First-principles data

[r²SCAN molecular dynamics] (100) surface of MgO, initially bare, where 0.7 O per nm² are each replaced by 2 F, recoil ejection of MgF2 from the surface, MgF2 (bridging ligands included) given a 11.7 eV kick normal to and out of the surface, 4 Mg-O and 5 F-Mg bonds to the surface, Mg lying 1.41 Å below the top atom, 1.41 nm² lateral cell, 0 K, one MD run: kinetic energy of the MgF2 along the normal (at 110.67 fs) = 0.62 eV
[DFT (PBEsol)] perovskite BaTiO3 with 1 Nb for Ti and 1 N for O in 8 formula units, lowest arrangement found, stress-free, space group Cm, pseudocubic axes a ≤ b ≤ c (remark: not checked against measurements): lattice constant a = 3.988 Å, lattice constant b = 3.988 Å, lattice constant c = 4.052 Å, volume per formula unit = 64.44 Å³, mean bond angle at the anions that join octahedra = 172.1 degrees, largest deviation of a cell angle from 90° = 0.1 degrees
[r2SCAN meta-GGA] 4H-CSi, Si_C–Ti_Si center, 4H polytype, charge +3, Cs symmetry, local vibrational mode: the highest of 6, in a phonon gap (remark: its lab check passed, but had no case like this; the ground state's spin is unsure): harmonic wavenumber = 720 cm-1, harmonic wavenumber (³⁰Si in place of ²⁸Si at the defect's Si) = 717 cm-1, harmonic wavenumber (¹³C in place of ¹²C at a C 1.93 Å from the defect's Si) = 707 cm-1
[r2SCAN meta-GGA] fluorinated monoclinic HfO2(-111), with 18.3 F per nm², one impact of a neutral 25 eV Xe atom, incident along the normal, aimed at a point 0.1 Å from the highest Hf atom, on a line that passes 0.54 Å from F 1.8 Å above the top and 0.10 Å from Hf at the top, slab at 0 K, at the moment of the greatest force on the projectile (remark: not checked against measurements; one trajectory, not a mean): potential energy (relative to the slab at rest and the projectile far away) = 13.12 eV
[r2SCAN meta-GGA] amorphous In-Ga-Zn oxide (In:Ga:Zn = 1:4:1), O atom (bonded to 3 Ga; to 1 In and 3 Ga without the defect; 3.97 Å from the defect) at an O vacancy holding one H (charge -1; as H on metal; the missing O was bonded to 1 In, 1 Ga and 1 Zn; nearest metals Ga at 1.5 Å, In at 1.8 Å, Zn at 2.3 Å, In at 3.4 Å and Ga at 3.6 Å) (remark: such values missed their lab check; a learned potential made the glass; metals trap two of the electrons, and in HSE06 such forms are almost never as stable as charge +1): quadrupole coupling C_Q of ¹⁷O = 4.27 MHz, field-gradient asymmetry η = 0.07
[PBE0-D3(BJ)/SMD//B3LYP-D4] aqueous-phase attack of the H2F3⁻ ion that cleaves the Si–N bond of Si(NHSiH3)2(NH2)-NH2 (a cluster representing silicon nitride), explicit solvation by 3 further H2O, 1 mol/L etchant, second pathway other than the lowest identified, proceeding associatively (remark: this method missed its lab check; ωB97M-V's Si-N barriers are far below those from measured etch rates): Gibbs energy barrier at 25 °C (largest rise from the reactants or any minimum reached first) = 36.7 kJ/mol
[LC-ωPBE-D3(BJ)/SMD//B3LYP-D4 with no outer waters] aqueous conversion of [FeBr(H2O)5]⁺ (octahedral, quintet) to [FeBr(H2O)4]⁺ (trigonal bipyramidal, quintet), water in the balanced reaction taken as liquid (remark: not checked against measurements): standard Gibbs energy change at 25 °C = 5.1 kJ/mol
[PBEsol on HSE06 geometries] m-O2Zr, Ga_Zr–Nb_Zr center, charge +1, spin 1/2, about C1 symmetry, nucleus: O with 1 Ga at 2.15 Å and 2 Zr at 2.27 to 2.31 Å, with the most spin (remark: a lower, rearranged state exists): isotropic ¹⁷O hyperfine coupling a = -23.7 MHz, axial ¹⁷O hyperfine coupling b (A∥ = a + 2b) = -88.4 MHz, quadrupole coupling eQVzz/h of ¹⁷O = -8.52 MHz, net spin on the atom (in its Voronoi cell) = 0.615 electrons
[PBEsol ΔSCF on r²SCAN geometries] sphalerite (SZn), Ge_Zn defect, charge +2, atom: Ge with 4 S at 2.26 Å, part of the defect (remark: such values missed their lab check; less sure, as charge may have moved towards the hole): core-level Ge 2p binding-energy shift (relative to Ge on Zn's site at charge 0) = 2.21 eV
[LAK on r²SCAN geometries] amorphous In-Ga-Zn-O (In:Ga:Zn = 1:2:1), Zn atom (bonded to 4 O; 2.70 Å from the defect) at an O vacancy holding one H (charge -1; as H on metal; the missing O was bonded to 1 In and 2 Ga; nearest metals Ga at 1.9 Å, In at 2.0 Å, Ga at 2.5 Å, Zn at 2.7 Å and In at 3.1 Å) (remark: such values missed their lab check; a learned potential made the glass; metals trap two of the electrons, and in HSE06 such forms are almost never as stable as charge +1; includes a lasting rearrangement of the glass): quadrupole coupling C_Q of ⁶⁷Zn = 13.2 MHz
[harmonic transition-state theory on r²SCAN+rVV10//rev-vdW-DF2] decomposition of SiH2I2* to SiHI2* + H* on Ni/Si-terminated NiSi(111) preloaded with 1.9 (EtCp)/nm², lateral cell area: 1.54 nm² (remark: the same calculation in rev-vdW-DF2 missed its lab check on clean surfaces' barriers; the saddle has no imaginary mode on a rigid slab): log10 of the forward rate constant in s⁻¹ (200 °C) = 12.0, log10 of the forward rate constant in s⁻¹ (300 °C) = 12.0, log10 of the forward rate constant in s⁻¹ (400 °C) = 12.0, log10 of the backward rate constant in s⁻¹ (300 °C, per site at unit coverages) = 2.4, log10 of the reaction probability per collision from the gas (300 °C, if the layer doesn't block it) = 0.0
[r²SCAN+rVV10] single Sc atom on freestanding pristine monolayer HfS2 in the 1T phase (remark: this method missed its lab check; may not be converged): binding energy (at its deepest site, against the free atom, positive if bound) = 4.25 eV, energy relative to the free atom (at the transition state for passing through) = -0.89 eV, energy relative to bulk Sc (at its deepest site) = -0.06 eV, energy relative to bulk Sc (at the transition state for passing through) = 3.31 eV
[PBEsol on r²SCAN geometries] Co atom inserted into amorphous Hf2Si2O5N2, E_F = E_g/2 above the VBM (remark: not checked against measurements; a learned potential made the glass; an electronic state is unsure): most stable charge state = 0.00 e
[r²SCAN on HSE06 geometries] wurtzite AlN (space group P63mc), Cr_Al defect, charge +2, spin 1/2, about Cs symmetry, nucleus: N with 1 Cr at 1.79 Å and 3 Al at 1.97 to 2.03 Å, 1.79 Å from the atom with the most spin: quadrupole coupling eQVzz/h of ¹⁴N = -0.79 MHz, net spin on the atom (in its Voronoi cell) = -0.026 electrons
[DD-PBE0 on HSE06 geometries] hafnon (HfO4Si), Al_Si–P_Si center, charge +1, spin 1/2, about Cs symmetry, nucleus: Hf with 8 O at 2.06 to 2.29 Å, 2.2 Å from the atom with the most spin (remark: the isotropic part lacks core polarization): isotropic ¹⁷⁷Hf hyperfine coupling a = -14.2 MHz, axial ¹⁷⁷Hf hyperfine coupling b (A∥ = a + 2b) = -0.85 MHz
[RPBE//r²SCAN+rVV10] Si(100)-(2×1), with one F on each dimer atom, etch step Cl2(g) → Cl (on a further Si and a further Si) + Cl (on the site's own Si), with the surface's Si-Si parted (the first reaction of Cl2 near the Si-Si back bond of (*Si)2SiF2; once the site has reacted with 1 F2), 1.18 nm² cell (remark: not checked against measurements): adsorption energy before reaction (negative if bound) = 0.21 eV, reaction energy (from the separated reactants to the product) = -0.26 eV
[r²SCAN+rVV10 with HSE06 band edges] rhombohedral Sb2Te3 (space group R-3m), Br on Te's site, on the 3a site with 6 Sb neighbours at a mean 3.17 Å, in the growth that favours it most, with chemical potentials relative to the elements of -1.08 eV for Br and -0.22 eV for Te (remark: an unsure finite-size correction; not checked against measurements): formation energy with Fermi level at valence band top (charge +1) = 0.27 eV, formation energy with Fermi level at valence band top (charge -1) = 1.41 eV, formation energy with Fermi level in mid gap = 0.48 eV
[r²SCAN + transition-state theory] hydrogen interstitial (H_i) in low-density amorphous InGaZnO4, density 5.53 g/cc, 168-atom supercell, sample 7 (remark: a learned potential made the glass; the activation energy is too high, to judge by measurements): log10 of the defect's diffusivity in cm²/s (charge +1, at 100 °C) = -15.4, log10 of the defect's diffusivity in cm²/s (charge +1, at 200 °C) = -12.4, log10 of the defect's diffusivity in cm²/s (charge +1, at 300 °C) = -10.5, log10 of the defect's diffusivity in cm²/s (charge +1, at 400 °C) = -9.1
[HSE06 hybrid DFT] an N dangling bond (backed by two Si) with O in place of the N near the interface of Si2N2O on Si(001), 4.6 Å into the amorphous Si2N2O from interface 1 (remark: one site in one model; not checked against measurements): passivation reaction energy (negative if exothermic) exchanging atoms with O2 molecules and N2 molecules (Fermi level at mid-gap of Si) = -4.09 eV
[r²SCAN+rVV10 with HSE06 band edges] wurtzite CdS (space group P63mc), Te_S defect, each chemical potential set to the energy per atom of the pure element (remark: not checked against measurements): formation energy with Fermi level in mid gap = 0.79 eV, most stable charge with Fermi level in mid gap = 0.00 e
[RPBE + transition-state theory with a kT/h prefactor] a Ge dangling bond (backed by two Ge and one Si) near the interface of SiO2 on relaxed Si0.25Ge0.75(001), 0.5 Å into the Si0.25Ge0.75 from interface 2, total charge 0, reaction: Ge• + HF → Ge-F + H (remark: one path at one site in one model; the released atom ends up bonded, not free; not checked against measurements): log10 of the zero-point-corrected forward rate per second (at 125 °C) = -0.4, log10 of the zero-point-corrected forward rate per second (at 400 °C) = 5.3, log10 of the zero-point-corrected reverse rate per second (at 125 °C) = -2.5, log10 of the zero-point-corrected reverse rate per second (at 400 °C) = 4.1
[r2SCAN meta-GGA] In-Zn-O in the amorphous phase (In:Zn at. ratio 1:2), O atom (bonded to 2 In and 2 Zn; 2.63 Å from the defect) at an O vacancy (charge +2; the missing O was bonded to 4 Zn; nearest metals Zn at 2.0 Å, Zn at 2.1 Å, Zn at 2.3 Å, Zn at 2.5 Å and Zn at 3.5 Å) (remark: such values missed their lab check; a learned potential made the glass; includes a lasting rearrangement of the glass): quadrupole coupling C_Q of ¹⁷O = -1.92 MHz, field-gradient asymmetry η = 0.51
[HSE06 on r²SCAN geometries] Ga-Zn-O in the amorphous phase (Ga:Zn at. ratio 5:1), Ga atom (bonded to 6 O; 3.63 Å from the defect) at an O vacancy with two H 2.7 and 4.2 Å away (charge +2; as one H on metal and a hydroxyl; the missing O was bonded to 3 Ga; the metals nearest to the vacant site are Ga at 2.0 Å, Ga at 2.1 Å, Ga at 2.4 Å, Ga at 2.8 Å and Ga at 3.4 Å) (remark: such values missed their lab check; a learned potential made the glass): quadrupole coupling C_Q of ⁷¹Ga = 18.9 MHz
[HSE06 ΔSCF] all-amorphous Al2O3-on-InGa3Zn2O8 stack, O atom (bonded to 1 S at 1.67 Å and 2 Al at 1.93 to 1.99 Å; bonded to the added S; 0.1 Å into the amorphous InGa3Zn2O8 from the interface) at an O vacancy with added S (charge +2; 1.4 Å into the amorphous InGa3Zn2O8 from the interface) in a stack (remark: atoms' shifts narrowly missed their lab check; one small model of the interface; includes a wider rearrangement of the stack; an unsure alignment; atoms move off their sites): core-level O 1s binding-energy shift (relative to the mean line inside the amorphous InGa3Zn2O8 without the defect) = 2.04 eV